* Sn8Ge3Si5 (Pm): HSE mean density of states in a window of roughly ±0.4 eV centred on E_F 0.052 states/eV per atom
* MoNiAs (P-62m), P-for-As substitution (3-fold site), 1 in 9: PBEsol+DMFT largest paramagnetic-state d-shell local moment at long times 0.210 Bohr magnetons, largest instantaneous d-shell magnetic moment 1.792 Bohr magnetons
* IrNi (I41/amd), (001) facet, 9.3 Å film: GGA-PBEsol mean density of states in a window of roughly ±0.2 eV centred on E_F 1.555 states/eV per atom
* Pd4Au3Al (I4/mmm): PET-OMat-S (machine-learned potential) average volume per atom 16 Å³/atom
* Mg3Y3Au2Ga (P-62m), (10-10) facet, 13.1 Å film: MACE-MPA-0 (machine-learned potential) E_surf 1.0 J/m2
* covellite copper(II) sulfide (P63/mmc), P-for-S substitution (4-fold site), 16.7% P: mBEEF mean density of states in a window of roughly ±0.4 eV centred on E_F 0.341 states/eV per atom
* Pd2Si (P31m), Ga substituting for Si (site 2 of 2), 1 in 9: r²SCAN energy of substitution 0.0 eV
* Zr4NiGa (I422): GGA-PBEsol mean density of states in a window of roughly ±0.2 eV centred on E_F 1.109 states/eV per atom, G_H 23.40 GPa, polycrystalline Young's modulus (Hill) 65.97 GPa, C11 174.4 GPa, C12 100.2 GPa, C13 100.9 GPa
* B27-titanium monoboride: PBEsol+DMFT largest paramagnetic-state d-shell local moment at long times 0.094 Bohr magnetons, largest instantaneous d-shell magnetic moment 1.576 Bohr magnetons
* TaWCr2 (Fm-3m), (110) facet, 6.4 Å film: HSE (remark: doubtful: it includes the strain energy of another functional's geometry) E_surf 3.6 J/m2
* MgMoF5 (C2/c), neutral Mg-on-Mo antisite defect, 28-atom cell: HSE (remark: not the ground state) calculated electronic gap between occupied and empty levels 0.088 eV, M_tot per cell 8 Bohr magnetons, maximum local spin moment 1.964 Bohr magnetons
* SrGa2Te4 (Cccm): GGA-PBEsol G_H 16.83 GPa, polycrystalline Young's modulus (Hill) 41.78 GPa, ν (Hill average) 0.241, polycrystalline P-wave velocity 2.996 km s⁻¹, polycrystalline shear wave velocity 1.749 km s⁻¹, Debye characteristic temperature from elastic data 182.3 K